{"formula": "Zn3Si2GeN6(10-10)", "sg": "P31m", "case": "slab thickness = 9.4 Å", "xc": "GGA-PBE", "mean nearest-neighbour (NN) spacing [Å]": 1.792, "z_max − z_min of the slab's atomic positions [Å]": 8.348, "min. internuclear distance [Å]": 1.640}
{"formula": "Sn4C3Ge", "sg": "P3m1", "case": "(11-20) surface, 5.6 Å film", "xc": "GGA-PBE", "mean nearest-neighbour (NN) spacing [Å]": 2.097, "z_max − z_min of the slab's atomic positions [Å]": 4.936, "min. internuclear distance [Å]": 1.328}
{"formula": "Ni2SeS(11-20)", "sg": "P-6m2", "case": "slab thickness = 3.6 Å", "xc": "GGA-PBE", "mean nearest-neighbour (NN) spacing [Å]": 2.254, "z_max − z_min of the slab's atomic positions [Å]": 2.456, "min. internuclear distance [Å]": 2.210}
{"formula": "β-PdCu(110)", "case": "slab thickness = 10.5 Å", "xc": "GGA-PBEsol", "mean nearest-neighbour (NN) spacing [Å]": 2.549, "z_max − z_min of the slab's atomic positions [Å]": 8.339, "min. internuclear distance [Å]": 2.538}
{"formula": "AuCuSn2(001)", "sg": "Pnnm", "case": "slab thickness = 6.4 Å", "xc": "GGA-PBEsol", "mean nearest-neighbour (NN) spacing [Å]": 2.658, "z_max − z_min of the slab's atomic positions [Å]": 4.359, "min. internuclear distance [Å]": 2.612}
{"formula": "simple cubic Ge", "sg": "Pm-3m", "case": "(001) surface, 13.5 Å film", "xc": "GGA-PBE", "mean nearest-neighbour (NN) spacing [Å]": 2.669, "z_max − z_min of the slab's atomic positions [Å]": 10.74, "min. internuclear distance [Å]": 2.658}
{"formula": "HZO (HfZrO4)", "case": "(010)-oriented film, approximately 7 Å in thickness, {100}-oriented in the parent tetragonal frame, selenium in place of the outermost oxygen", "xc": "GGA-PBEsol", "mean nearest-neighbour (NN) spacing [Å]": 2.226, "z_max − z_min of the atomic positions [Å]": 8.588, "first-neighbor distance from a substitutional site to the film's host atoms [Å]": 2.585}
{"formula": "In5P2Sb3", "sg": "Imm2", "case": "(100) surface, 8.9 Å film", "xc": "r2SCAN meta-GGA", "mean nearest-neighbour (NN) spacing [Å]": 2.627, "z_max − z_min of the slab's atomic positions [Å]": 7.600, "min. internuclear distance [Å]": 2.519}
{"formula": "Li2TaNbO6(010)", "sg": "Amm2", "case": "slab thickness = 13.1 Å", "xc": "GGA-PBEsol", "mean nearest-neighbour (NN) spacing [Å]": 1.884, "z_max − z_min of the slab's atomic positions [Å]": 12.54, "min. internuclear distance [Å]": 1.772}
{"formula": "CrB-type vanadium monoboride(001)", "case": "slab thickness = 7.4 Å", "xc": "GGA-PBE", "mean nearest-neighbour (NN) spacing [Å]": 1.967, "z_max − z_min of the slab's atomic positions [Å]": 5.822, "min. internuclear distance [Å]": 1.737}
{"formula": "zinc silicon phosphide (ZnSiP2)", "sg": "R3m", "case": "(11-20) facet, slab thickness = 7.5 Å", "xc": "GGA-PBEsol", "mean nearest-neighbour (NN) spacing [Å]": 2.222, "z_max − z_min of the slab's atomic positions [Å]": 6.666, "min. internuclear distance [Å]": 2.140}
{"formula": "AlSe", "sg": "C2/m", "case": "sheet, 4 layers", "xc": "r2SCAN+D3(BJ)", "mean nearest-neighbour (NN) spacing [Å]": 2.449, "z_max − z_min of the atomic positions [Å]": 19.69}